First-principles data

brookite (TiO₂), ion: O, by: vacancy, directions: 1 by a learned potential (on structures that it relaxed and DFT didn't) -> ML-potential V_O hopping barrier E_mig for the easiest percolating pathway 1.36 eV
MgAl₂ZrN₄ (space group R3̄m) by HSE06 -> theoretical smallest valence-to-conduction band separation at the same k-point 3.09 eV, theoretical band gap with SOC 2.71 eV
BeGa₂Se₄ (space group I4̄) by r2SCAN+rVV10 -> G 35 GPa, Young's modulus of elasticity 86 GPa
Ca7TiN6 (space group Ibam) by r2SCAN -> net spin moment 0.0 μ_B/atom
YCu₃P₂ (space group P3̄m1) by HSE06 -> theoretical band-gap energy 0.0 eV
Zr4Ti2In2C3Bi2 (space group P-3m1) by r2SCAN -> E_form -0.7 eV per atom
NiIrPt (space group P3̄m1) by LDA -> crystal density 18.92 g/cc, formation energy with respect to competing phases 43 meV atom⁻¹, N(E_F) 1.37 per eV per atom
LiCr₄Mo(CO)₂₀(C₂HNF₂)₃(CN)F₂ (space group P1) by r2SCAN+rVV10 -> G 6 GPa, Young's modulus of elasticity 15 GPa
Cs₄(SO₄)Te (space group Pmc2₁) by HSE06 -> mean atomic volume 31 Å³ per atom
α-B2O3 (space group P3121) by GW (G0W0@r2SCAN) -> theoretical band-gap energy 10.3 eV [expt.: band gap 9.0 eV (α, hexagonal)]
Sn₉As₆OS₂ (space group P1) by r2SCAN -> E_form -0.2 eV per atom
Ge2S3 (space group R-3) by HSE06 -> theoretical smallest valence-to-conduction band separation at the same k-point 2.50 eV